Calculated properties

Task: estimate the HISS result for tetragonal Ti₆C₂N [P4₂/mnm].
Answer: density of states within about 0.4 eV of the Fermi level 0.395 states/eV per atom

Task: estimate the HSE03 result for tetragonal La₄Bi₃Te [I4/mmm].
Answer: density of states within about 0.4 eV of the Fermi level 0.281 states/eV per atom

Q: What does r²SCAN-L give for tetragonal Sr₂Ag₃ZnAl₄ [P-4m2]?
A: The density of states within about 0.4 eV of the Fermi level is 0.463 states/eV per atom.

Task: estimate the r2SCAN result for Ti substituting for Hf (7-fold site) in Hf5AgSn3 [P63/mcm] (1 in 20).
Answer: density of states within about 0.4 eV of the Fermi level 0.649 states/eV per atom

Task: estimate the SOGGA result for a neutral Ir-site vacancy (VIr) (next to 5 Al, 4 Cu, 2 Ir and 1 Mo) in monoclinic MoIr₄Cu₃Al₄ [C2] (36-atom cell).
Answer: density of states within about 0.4 eV of the Fermi level 0.517 states/eV per atom

Q: What does r2SCAN give for a substitutional Mn impurity at the Pt site (MnPt) in tetragonal PtAuCu₆ [P4/mmm] (1 in 4)?
A: The density of states within about 0.4 eV of the Fermi level is 0.286 states/eV per atom, the spin polarisation near the Fermi level is -14.66 %, the net spin moment of the cell is 4.36 μB and the largest spin moment on one atom is 4.086 μB.

Q: What does r²SCAN+SOC give for triclinic LaAu₉Zn₃ [P-1]?
A: The density of states within about 0.4 eV of the Fermi level is 0.333 states/eV per atom.

Q: What does PBEsol give for Ta8Pb [I4/mmm]?
A: The density of states within about 0.4 eV of the Fermi level is 0.946 states/eV per atom.

Task: estimate the r2SCAN result for Al substituting for Ni (14-fold site) in Ni2Ge [P63/mmc] (4.17% Al).
Answer: density of states within about 0.4 eV of the Fermi level 0.513 states/eV per atom

Q: What does PBEsol give for a neutral Mg-on-Nb antisite (MgNb) in tetragonal MgNbPd₆ [P4/mmm] (32-atom cell)?
A: The density of states within about 0.4 eV of the Fermi level is 0.697 states/eV per atom.

Q: What does AM05 give for a neutral Ni-on-W antisite (NiW) in tetragonal WCoNi₂ [I-4m2] (32-atom cell)?
A: The density of states within about 0.4 eV of the Fermi level is 1.050 states/eV per atom.

Q: What does PBEsol give for Be substituting for Al in Ta2AlC MAX phase [P63/mmc] (12.5% Be)?
A: The density of states within about 0.4 eV of the Fermi level is 0.311 states/eV per atom.

Task: estimate the optB88-vdW result for a neutral W-site vacancy (VW) (site 2 of 3) in tetragonal W₅Mo₃ [P4/mmm] (32-atom cell).
Answer: density of states within about 0.4 eV of the Fermi level 0.612 states/eV per atom

Q: What does HSE06 give for NiAs-type SnCu [P63/mmc]?
A: The density of states within about 0.4 eV of the Fermi level is 0.249 states/eV per atom.

Task: estimate the HSE12s result for a substitutional Zn impurity at the Pt site (ZnPt) (site 1 of 4) in tetragonal WPt₉In₂ [P4/mmm] (11.1% Zn).
Answer: density of states within about 0.4 eV of the Fermi level 0.487 states/eV per atom

Task: estimate the PBEsol result for orthorhombic Pd₇BiAs₂ [Fmmm].
Answer: density of states within about 0.4 eV of the Fermi level 0.470 states/eV per atom